Calculated properties

LDA gives Be4Br6ICl [P1] a formation energy referenced to the Cm phases of Be2Br3I and Be2Br3Cl of 2.287 meV/atom.